- SrCaTi2O6 in I-42m, -1.5% biaxial strain in the (001) plane: PBE volume 12 Å³/atom
- trigonal Mo₂ZrN₃ in P3̄m1, trigonal: MACE-MPA-0 (machine-learned potential) lowest ω_opt(Γ) (< 0 if imaginary) -61.60 cm-1
- trigonal SnSiC₂ in P3m1, trigonal, P3m1 configuration, 12% heteroatomic pairs: PBE E_f 0.4 eV atom⁻¹
- Li2S in Pnma: PBEsol theoretical density 1.813 g/cm3, mean distance to the closest neighbouring atom 2.411 Å, unit-cell parameter a 6.229 Å, b-axis lattice constant 3.764 Å, unit-cell parameter c 7.178 Å, average distance from the Li site to its first coordination shell 2.462 Å [expt.: Li2S (Fm-3m): density = 1.66 g/cm³ (given as specific gravity)]